First-principles data

InAlSb₂ (112̄0) (P3m1), 4.5 Å thick film; DFT-r2SCAN; average nearest-neighbor distance ⟨d_NN⟩ 2.669 angstrom; geometric slab thickness excluding atomic radii 3.008 angstrom; minimum nearest-neighbour distance 2.628 angstrom
ScGaO₃ (100) (C2/m), 12.7 Å thick film; DFT-PBE; average nearest-neighbor distance ⟨d_NN⟩ 1.904 angstrom; geometric slab thickness excluding atomic radii 10.51 angstrom; minimum nearest-neighbour distance 1.843 angstrom
FeNi₆ (100) (C2/m), 12.4 Å thick film; DFT-PBE; average nearest-neighbor distance ⟨d_NN⟩ 2.453 angstrom; geometric slab thickness excluding atomic radii 11.56 angstrom; minimum nearest-neighbour distance 2.381 angstrom
TiW (010) (Cmmm), 13.7 Å thick film; DFT-PBE; average nearest-neighbor distance ⟨d_NN⟩ 2.712 angstrom; geometric slab thickness excluding atomic radii 11.53 angstrom; minimum nearest-neighbour distance 2.647 angstrom
ThNi (100) (Pnma), 13.9 Å thick film; DFT-r2SCAN; average nearest-neighbor distance ⟨d_NN⟩ 2.742 angstrom; geometric slab thickness excluding atomic radii 12.84 angstrom; minimum nearest-neighbour distance 2.658 angstrom
SrCu₂Sb₂ (110) (P4/nmm), 6.8 Å thick film; DFT-r2SCAN; average nearest-neighbor distance ⟨d_NN⟩ 2.748 angstrom; geometric slab thickness excluding atomic radii 4.946 angstrom; minimum nearest-neighbour distance 2.548 angstrom
TaW (010) (Cmme), 4.6 Å thick film; DFT-r2SCAN; average nearest-neighbor distance ⟨d_NN⟩ 2.661 angstrom; geometric slab thickness excluding atomic radii 2.304 angstrom; minimum nearest-neighbour distance 2.571 angstrom
Be₂Co₄GaGe (112̄0) (R3̄m), 5.8 Å thick film; DFT-PBEsol; average nearest-neighbor distance ⟨d_NN⟩ 2.306 angstrom; geometric slab thickness excluding atomic radii 4.301 angstrom; minimum nearest-neighbour distance 2.284 angstrom
BaRu₂P₂ (101) (I4/mmm), 7.6 Å thick film; DFT-PBEsol; average nearest-neighbor distance ⟨d_NN⟩ 2.494 angstrom; geometric slab thickness excluding atomic radii 6.385 angstrom; minimum nearest-neighbour distance 2.257 angstrom
NiAl (110) (P2₁3), 9.8 Å thick film; DFT-PBE; average nearest-neighbor distance ⟨d_NN⟩ 2.402 angstrom; geometric slab thickness excluding atomic radii 9.224 angstrom; minimum nearest-neighbour distance 2.395 angstrom
CaYAgGe (100) (C2/m), 11.0 Å thick film; DFT-PBE; average nearest-neighbor distance ⟨d_NN⟩ 2.876 angstrom; geometric slab thickness excluding atomic radii 8.660 angstrom; minimum nearest-neighbour distance 2.682 angstrom
LaMn2Si2 (I4/mmm), (101) surface, 3.8 Å film; DFT-PBE; average nearest-neighbor distance ⟨d_NN⟩ 2.497 angstrom; geometric slab thickness excluding atomic radii 2.796 angstrom; minimum nearest-neighbour distance 2.348 angstrom